formula	system	functional	remark	result
an isolated pair of neutral Sc and Ga atoms	lowest electronic state found, relative to the separate atoms	scalar-relativistic Hartree-Fock	not checked against measurements	interaction energy ΔE_int at 0.5 Å 1168.4 eV; interaction energy ΔE_int at 0.6 Å 624.3 eV; interaction energy ΔE_int at 0.7 Å 365.3 eV; interaction energy ΔE_int at 0.8 Å 230.1 eV; interaction energy ΔE_int at 0.9 Å 151.2 eV; interaction energy ΔE_int at 1 Å 101.1 eV
isolated Kr⁰–Lu⁰ atom pair	lowest state found, E(AB) − E(A) − E(B)	scalar-relativistic r2SCAN	not checked against measurements	interaction energy ΔE_int at 0.8 Å 530.3 eV; interaction energy ΔE_int at 0.9 Å 331.9 eV; interaction energy ΔE_int at 1 Å 212.9 eV; interaction energy ΔE_int at 1.1 Å 140.1 eV; interaction energy ΔE_int at 1.2 Å 93.96 eV; interaction energy ΔE_int at 1.3 Å 64.00 eV
isolated He⁰–Rh⁰ atom pair	lowest state found, E(AB) − E(A) − E(B)	scalar-relativistic MP2	not checked against measurements	interaction energy ΔE_int at 0.3 Å 799.0 eV; interaction energy ΔE_int at 0.35 Å 557.0 eV; interaction energy ΔE_int at 0.4 Å 393.1 eV; interaction energy ΔE_int at 0.45 Å 281.2 eV; interaction energy ΔE_int at 0.5 Å 204.1 eV; interaction energy ΔE_int at 0.6 Å 112.5 eV
isolated Al⁰–Rb⁰ atom pair	lowest state found, E(AB) − E(A) − E(B)	scalar-relativistic Hartree-Fock	not checked against measurements	interaction energy ΔE_int at 0.2 Å 9122.8 eV; interaction energy ΔE_int at 0.25 Å 5690.0 eV; interaction energy ΔE_int at 0.3 Å 3707.0 eV; interaction energy ΔE_int at 0.35 Å 2532.3 eV; interaction energy ΔE_int at 0.4 Å 1809.7 eV; interaction energy ΔE_int at 0.45 Å 1342.5 eV